Calculated properties

When tetragonal (P42/nmc) ZrO2 with Ca on 3.12% of the cation sites and compensating vacancies on 1.56% of the O sites (clamped to the polar phase's (111) plane at -2% biaxial strain, in its own lowest orientation, one quasi-random Zr31CaO63 cell) is calculated with r2SCAN+rVV10, the density is 6.016 g/cm³ and the effective polar phonon frequency is 220 cm-1.
When solid Nb(C8H5F3NO)(OiPr)4 (C8H5F3NO has SMILES [O-]C(=Cc1ccccn1)C(F)(F)F) (molecular crystal, space group P21/c, 4 formula units per primitive cell) is calculated with rev-vdW-DF2, the density is 1.426 g/cm³ and the lattice constant along the unique axis is 18.874 Å.